First-principles data

[HSE06 hybrid DFT] Co3Ti2Ge in P63/mmc: electronic DOS in a window of about ±0.4 eV centered on the Fermi energy = 0.605 states/eV per atom
[HSE06 hybrid DFT] calcium hexafluorotitanate in R-3, In dopant on a Ti site (InTi), sublattice concentration 1/4 (remark: doubtful): net spin magnetization integrated over the cell = 1 μB
[DFT (PBEsol)] YCo2Ga2 in P4/nmm, (100) surface, 8.1 Å film: mean NN distance = 2.407 Å, film thickness (nucleus to nucleus) = 7.287 Å, minimum distance between any two atoms = 2.272 Å
[r2SCAN meta-GGA] Ni7GeSb2P2 in I4/mmm, In substituting for Ge, 1 in 4: a-axis lattice constant = 3.581 Å, unit-cell parameter c = 27.33 Å, avg. dopant–NN distance (12 neighbors) = 2.605 Å, per-atom volume change ΔV/V_0 = 1.020 %
[r²SCAN+rVV10] K2LiScCl6 in I4/m, (100) surface, 6.9 Å film: surface energy σ = 0.35 J/m^2
[r²SCAN+D3(BJ)] ReMo4S5Se5 in P1: electronic DOS in a window of about ±0.4 eV centered on the Fermi energy = 0.436 states/eV per atom, spin polarisation of the electronic states near the Fermi level = 7.91 %, maximum local spin moment = 0.416 μB
[PET-OMat-S (machine-learned potential)] ordered Hf0.5Ti0.5Si2 in Pmma, (1 1 0) face, thickness t = 7.6 Å: surface energy σ = 1.56 J/m^2
[PET-OMat-S (machine-learned potential)] Pd2CoNiSn8 in I4/mmm: formation energy = -0.24 eV/atom
[DFT-LDA] chalcopyrite lithium gallium telluride: formation energy = -0.59 eV/atom
[HSE06 hybrid DFT] lanthanum aluminum germanide in P63/mmc, neutral La vacancy (VLa) (site 2 of 2), cell size N_atoms = 48: electronic DOS in a window of about ±0.4 eV centered on the Fermi energy = 0.222 states/eV per atom
[r2SCAN meta-GGA] SrFeO2Cl in C2/m, neutral Fe vacancy, 30-atom cell (remark: not the ground state): average outward movement of the atoms coordinating the defect site = 0.241 Å, maximum atomic displacement in the host lattice = 0.404 Å
[MACE-MPA-0 (machine-learned potential)] La8Sb3As2S3 in C2/m: volume = 30.2 Å³ per atom
[r²SCAN+D3(BJ)] Pt2VSe6 in P-31m, In dopant on a Pt site (In_Pt), with 16.7% indium: electronic DOS in a window of about ±0.4 eV centered on the Fermi energy = 0.530 states/eV per atom, spin polarisation of the electronic states near the Fermi level = 51.33 %, net spin magnetization integrated over the cell = 4 μB, maximum local spin moment = 1.678 μB
[DFT (PBEsol)] Pt5Ag3 in Cm, neutral Pt vacancy (site 1 of 3), 32-atom cell: electronic DOS in a window of about ±0.4 eV centered on the Fermi energy = 0.778 states/eV per atom
[r2SCAN meta-GGA] ordered MgPb2S2.5Se0.5 in Pmm2, F dopant on a S site (FS) (site 3 of 5), sublattice concentration 1/20: a-axis lattice constant = 3.926 Å, unit-cell parameter b = 5.903 Å, unit-cell parameter c = 12.50 Å, avg. dopant–NN distance (6 neighbors) = 2.902 Å, per-atom volume change ΔV/V_0 = -0.719 %
[r²SCAN+SOC] SnCuPd2 in P4/mmm, As dopant on a Sn site (AsSn), sublattice concentration 1/8: electronic DOS in a window of about ±0.4 eV centered on the Fermi energy = 0.478 states/eV per atom
[r2SCAN meta-GGA] ordered Sn0.2Si0.8 in Imm2: formation energy = 0.09 eV/atom
[DFT (PBEsol)] SnFe8 in I4/mmm: electronic DOS in a window of about ±0.2 eV centered on the Fermi energy = 1.181 states/eV per atom, spin polarisation of the electronic states near the Fermi level = 17.19 %, maximum local spin moment = 1.528 μB
[MS-PBEl] Zr2Pt2Ga in C2/c: calculated energy gap = 0.00 eV
[r²SCAN-L] AlZn2Ag9 in P4/mmm: electronic DOS in a window of about ±0.4 eV centered on the Fermi energy = 0.297 states/eV per atom
[r2SCAN meta-GGA] C40 tungsten disilicide: a-axis lattice constant = 4.579 Å, unit-cell parameter c = 6.612 Å; vs measured: a = 4.614, c = 6.414 Å (hexagonal)
[HSE06 hybrid DFT] CoCu5Al in I4mm: net magnetic moment μ = 0.30 μB/atom
[HSE06 hybrid DFT] ordered Sn0.25Si0.75 in P3m1: electronic DOS in a window of about ±0.4 eV centered on the Fermi energy = 0.039 states/eV per atom
[HSE06 hybrid DFT] AlAu4 in P213, (0 0 1) face, thickness t = 13.8 Å (remark: doubtful: it includes the strain energy of another functional's geometry): surface energy σ = 1.16 J/m^2